DFT results

We ran LDA on a 5-layer stack of WS2 in AbA BcB CaC AcA BaB stacking (site letters run upward through the stack, cations lowercase and anions uppercase) (remark: not checked against measurements; the LDA lacks long-range dispersion) and found that its interlayer binding energy (per interface) is 12.25 meV/Å².